Formula & Case & Theory & Remark & Result \\
\hline
non-crystalline Ga$_{2}$O$_{3}$ & Ga atom (neighbours O at 1.85, 1.85 and 1.87 Å; H at 1.59 Å; nearest metal Ga at 2.98 Å; 1.59 Å from the defect) at an O vacancy holding two H (charge +1; as one H on metal and a hydroxyl; the missing O was bonded to 3 Ga; nearest metals Ga at 1.9 Å, Ga at 1.9 Å, Ga at 2.5 Å, Ga at 3.3 Å and Ga at 3.5 Å) & HSE06 on r²SCAN geometries & a learned potential made the glass; this form is never the stable one in HSE06 & net s spin on the atom (in its PAW sphere) 0.006 electrons; net p spin on the atom (in its PAW sphere) 0.005 electrons; net d spin on the atom (in its PAW sphere) 0.000 electrons \\
dimer-reconstructed Si(100)-(2×1) surface with each dimer atom capped by one Cl & etch step (*Ge)2SiCl2 + Cl2(g) → (*Ge)SiCl3 + *GeCl (Cl2 breaking the Si-Ge back bond; once the site has reacted with 1 Cl2; Ge in place of three of the site's Si neighbours), simulation cell with a 1.18 nm² cross-section parallel to the surface & r²SCAN+rVV10 & not checked against measurements; includes the strain of a crowded layer & adsorption energy before reaction (negative if bound) -0.23 eV; reaction energy (from the separated reactants to the product) -2.54 eV \\
bare (110) surface of rutile TiO$_{2}$ & ligand transfer O* + CCl4 → O-CCl3* + Cl*, which hands Cl to a top Ti atom (originally bonded to 5 O), simulation cell with a 1.15 nm² cross-section parallel to the surface & RPBE//r²SCAN+rVV10 & not checked against measurements; other bonds change too; sensitive to the slab's thickness; the saddle may be that of another motion & reverse barrier 2.77 eV \\
the gas-phase ion-pair formation e⁻ + Ni(EtCp)(OH) → Ni(EtCp)⁺ + OH⁻ + e⁻ & - & PBE0-D3(BJ)//ωB97X-D3(BJ) & not checked against measurements; a ground state's spin is unsure & thermochemical threshold energy at 0 K 9.03 eV \\
exchange reaction NbF$_{5}$(g) + BH$_{3}$(g) → NbHF$_{4}$(g) + BH$_{2}$F(g) & - & collision-limit rate theory on CCSD(T)//ωB97X-D3(BJ) & not checked against measurements; no saddle was found, and the real rate may be far lower & log10 of an upper bound on the rate constant in cm³ molecule⁻¹ s⁻¹ (100 °C, high-pressure limit) -9.9; log10 of an upper bound on the rate constant in cm³ molecule⁻¹ s⁻¹ (200 °C, high-pressure limit) -9.6; log10 of an upper bound on the rate constant in cm³ molecule⁻¹ s⁻¹ (300 °C, high-pressure limit) -9.4; log10 of an upper bound on the rate constant in cm³ molecule⁻¹ s⁻¹ (400 °C, high-pressure limit) -9.3 \\
gaseous La(SiH3)3 & - & PBE0-D3(BJ) & - & shortest La-Si distance (centre to ligand) 2.870 Å; longest La-Si distance (centre to ligand) 3.023 Å; intrinsic atomic orbital charge on the central La 0.99 e; Bader charge on the central La 1.73 e \\
amorphous HfO$_{2}$ film surface with an areal OH density of 6.7/nm² & reaction O-[C3H9Si]* + Hf(NMe2)4 → O-Hf(NMe2)3* + [C3H9Si]NMe2 (Hf(NMe2)4 = tetrakis(dimethylamido)hafnium) at a full inhibitor layer of (diethylamino)trimethylsilane (bound by SiMe3(NEt2) + H* → SiC3H9* + C4H11N; 2.5 per nm²), cell footprint 1.19 nm² & r²SCAN+rVV10 & not checked against measurements; an unconfirmed saddle; one patch of a glass that a learned potential made; other bonds change too & transition-state energy (relative to the separated reactants) 0.84 eV; activation barrier (from the adsorbed state) 1.73 eV \\
gaseous Sn(GeH3)Cl3⁺ & doublet, cation of: trichloro(germyl)tin & ωB97X-D3(BJ) & - & Hirshfeld charge on the Sn atom 0.59 e; Hirshfeld charge on the germyl ligand 0.51 e; Hirshfeld charge on each Cl atom -0.03 e; Hirshfeld spin population on the Sn atom 0.24; Hirshfeld spin population on the germyl ligand 0.45; Hirshfeld spin population on each Cl atom 0.10 \\